crystal  functional  shortest adatom–P bond length at the global-minimum site [Å]  z_ad − z_top(clean) at the lowest-energy site [Å]  Bader partial charge at the energetically preferred site [e]  size of the adatom's Hirshfeld spin moment at its lowest-energy binding site [Bohr magnetons]
single phosphorus adatom on a bare InP(110) surface  r2SCAN+rVV10  2.17  0.97  -0.37  0.50